Computed values

r2SCAN gives PtTi2 (space group I4/mmm) an elastic tensor component C11 of 264 GPa, an elastic tensor component C12 of 136 GPa, an elastic tensor component C13 of 135 GPa, an elastic tensor component C33 of 229 GPa, an elastic tensor component C44 of 101 GPa and an elastic tensor component C66 of 88.5 GPa.
r2SCAN+rVV10 gives RhTe5 (space group Cmmm) a ρλ figure of merit along the worst transport axis of 91.3 ×10⁻¹⁶ Ω m².
r2SCAN gives Hf3Ti3Sn (space group P63/m) a PDOS(EF) of hafnium 5d orbitals per eV per atom of Hf of 0.69, a PDOS(EF) of titanium 3d orbitals per eV per atom of Ti of 0.97, a PDOS(EF) of tin 5s orbitals per eV per atom of Sn of 0.009 and a PDOS(EF) of tin 5p orbitals per eV per atom of Sn of 0.083.
r2SCAN+rVV10 predicts that IrLa2Te (space group R-3m) has a La 5d electron count per atom (filled states) of 2.0, an occupied La 5d band center relative to the Fermi level of -2.78 eV, a La 4f electron count per atom (filled states) of 0.2, an occupied La 4f band center relative to the Fermi level of -2.18 eV, an Ir 5d electron count per atom (filled states) of 8.1 and an occupied Ir 5d band center relative to the Fermi level of -2.43 eV.
r2SCAN predicts that yttrium titanium tantalum oxide (space group P2_1/c) has a CBM effective mass of 7.60 m0.
r2SCAN+rVV10 predicts that GdKS4Si (space group P2_1) has an elastic shear modulus of 17.8 GPa, a modulus of elasticity in tension of 44.5 GPa, a Poisson's ratio ν of 0.25, a D_calc of 3.43 g/cc, a bulk modulus of 28.5 GPa and a universal anisotropic index of 0.92.
r2SCAN+rVV10 gives the 189Os Mössbauer spectrum of RaOs2F12 (space group P-1) an Os isomer shift relative to a ¹⁸⁹Ir source of 0.22 mm/s.
r2SCAN gives CdNa2S6Si2 (space group Cc) a CBM effective mass of 0.59 m0.